{"formula": "clean Cu(111)", "case": "surface Cu atom (bonded to H and 9 Cu; 0.1 Å above the adsorbate-free surface's top heavy atom) beside intact adsorbed SiHMe3, surface coverage 1.14 nm⁻²", "xc": "PBEsol ΔSCF on r2SCAN+rVV10 geometries", "remark": "its lab check passed, but had no case like this", "Cu 2p3/2 XPS peak position on a Fermi-referenced binding-energy scale calibrated with one measured line [eV]": 932.82, "Cu 2p3/2 relative binding energy (substrate line set to zero) [eV]": 0.01}